{"compound": "Zn2Ge2Te5 (0001)", "space_group": "#164", "method": "r²SCAN+rVV10", "specific surface energy [J m-2]": 0.16}
{"compound": "Ru3IrGaGe3 (3-2-12)", "space_group": "#146", "method": "r²SCAN", "specific surface energy [J m-2]": 1.93}
{"compound": "FeSb8(BF4)7F36 (10-1)", "space_group": "#6", "method": "r²SCAN+rVV10", "remark": "perhaps lowered by a distortion", "specific surface energy [J m-2]": 0.16}
{"compound": "Cd2RuCl6 (10-1)", "space_group": "#12", "method": "r²SCAN+rVV10", "specific surface energy [J m-2]": 0.20}
{"compound": "Na2GaAlTe4 (110)", "space_group": "#121", "method": "r²SCAN+rVV10", "specific surface energy [J m-2]": 0.27}
{"compound": "ScGa3Al2 (001)", "space_group": "#123", "method": "r²SCAN", "specific surface energy [J m-2]": 0.82}
{"compound": "(SF6)(F2)", "space_group": "P-1", "system": "(1-10) surface", "method": "r²SCAN+rVV10", "specific surface energy [J m-2]": 0.08}
{"compound": "InAl4N5 (130)", "space_group": "#82", "method": "r²SCAN", "specific surface energy [J m-2]": 2.81}